Calculated properties

| Compound | Space group | Case | Theory | Remark | Result |
|---|---|---|---|---|---|
| (110) FePt2Hg surface | No. 123 | 4.1 Å film | GGA-PBE | - | electronic density of states near the Fermi level (within about 0.2 eV) 0.738 states/eV per atom; spin polarization near EF -39.00 % |
| HfSeTe | P3m1 | sheet, 2 layers | LDA (VWN) | - | electronic density of states near the Fermi level (within about 0.2 eV) 0.239 states/eV per atom |
| NbMo | No. 65 | - | GGA-PBE | - | electronic density of states near the Fermi level (within about 0.2 eV) 0.647 states/eV per atom; average electron speed at the Fermi level 7.411 10⁵ m/s |
| MnCoSi | Pnma | (100) surface, 8.4 Å film | BLYP | - | electronic density of states near the Fermi level (within about 0.2 eV) 0.782 states/eV per atom; spin polarization near EF -26.90 %; maximum local spin moment 3.487 μ_B |
| Ti2NbCN2 | Imm2 | - | r²SCAN | - | electronic density of states near the Fermi level (within about 0.2 eV) 0.348 states/eV per atom |
| PtNiGeSi | P21/m | - | GGA-PBE | - | electronic density of states near the Fermi level (within about 0.2 eV) 0.372 states/eV per atom |
| WMoN2 | No. 156 | - | GGA-PBE | - | electronic density of states near the Fermi level (within about 0.2 eV) 0.326 states/eV per atom |
| (001) niobium surface | - | 16.5 Å film | r²SCAN | - | electronic density of states near the Fermi level (within about 0.2 eV) 1.286 states/eV per atom |
| (100) WTiO4 surface | No. 119 | 5.9 Å film | PBEsol+U | - | electronic density of states near the Fermi level (within about 0.2 eV) 0.412 states/eV per atom |
| (11-20) SnPbGe2 surface | No. 156 | 6.7 Å film | PBE+D3 | - | electronic density of states near the Fermi level (within about 0.2 eV) 0.434 states/eV per atom |
| (110) TeSe surface | No. 123 | 11.6 Å film | MS2 | - | electronic density of states near the Fermi level (within about 0.2 eV) 0.502 states/eV per atom |
| (001) bcc iron surface | No. 229 | 4.3 Å film | GGA-PBEsol | - | electronic density of states near the Fermi level (within about 0.2 eV) 1.181 states/eV per atom; spin polarization near EF -68.41 %; maximum local spin moment 2.909 μ_B |
| (11-20) CoNiSi4 surface | No. 166 | 7.5 Å film | GGA-PBEsol | - | electronic density of states near the Fermi level (within about 0.2 eV) 0.422 states/eV per atom |
| (001) rocksalt nickel hydride surface | - | 11.2 Å film | WC | doubtful | electronic density of states near the Fermi level (within about 0.2 eV) 0.486 states/eV per atom |
| CoAl | - | (110) film, about 8 Å thick | LDA | - | electronic density of states near the Fermi level (within about 0.2 eV) 0.735 states/eV per atom |
| (100) molybdenum diarsenide surface | No. 12 | 7.9 Å film | GGA-PBEsol | - | electronic density of states near the Fermi level (within about 0.2 eV) 0.651 states/eV per atom |
| (0001) C40 HfSn2 surface | - | 7.7 Å film | GGA-PBEsol | - | electronic density of states near the Fermi level (within about 0.2 eV) 0.944 states/eV per atom |
| RhSn | No. 198 | - | r²SCAN | doubtful | electronic density of states near the Fermi level (within about 0.2 eV) 0.211 states/eV per atom |
| TaNbAl6 | No. 12 | - | GGA-PBEsol | - | electronic density of states near the Fermi level (within about 0.2 eV) 0.142 states/eV per atom |
| (110) IrPt3 surface | No. 123 | 5.9 Å film | optB88-vdW | - | electronic density of states near the Fermi level (within about 0.2 eV) 1.598 states/eV per atom |
| Hf3Se5Te | No. 8 | - | PBE+D3(BJ) | doubtful | electronic density of states near the Fermi level (within about 0.2 eV) 0.098 states/eV per atom |
| PbSi2Ge3 | No. 44 | - | GGA-PBEsol | - | electronic density of states near the Fermi level (within about 0.2 eV) 0.078 states/eV per atom |
| (001) CoCu3 surface | No. 63 | 7.0 Å film | r²SCAN | - | electronic density of states near the Fermi level (within about 0.2 eV) 0.506 states/eV per atom; spin polarization near EF -38.85 %; maximum local spin moment 1.966 μ_B |
| PdInSn | P3m1 | - | GGA-PBE | - | electronic density of states near the Fermi level (within about 0.2 eV) 0.375 states/eV per atom; average electron speed at the Fermi level 8.408 10⁵ m/s |